DFT results

Al<sub>2</sub>TcCl<sub>6</sub> (Fm-3m, no. 225) was studied in r2SCAN meta-GGA, where its density equals 2.64 g cm⁻³, its decomposition energy ΔE<sub>d</sub> (compound minus competing phases) equals 862 meV per atom and its E<sub>coh</sub> per atom equals 3.08 eV atom⁻¹.